1. Pca2_1 HfO2 (001) slab in vacuum (6 cation layers), bulk P ∥ c, 1×2 cell, 2 × [OH⁻(ads) on the +P face, H⁺(ads) on the −P face] + 1 Be_Hf + 1 V_O per 52 Å² cell, central layers doped: PBEsol on r2SCAN+rVV10 geometries (remark: not checked against measurements; includes a rearrangement of a face) energy of solution per Be ion, wurtzite BeO taken up, monoclinic HfO2 given off 1.228 eV per Be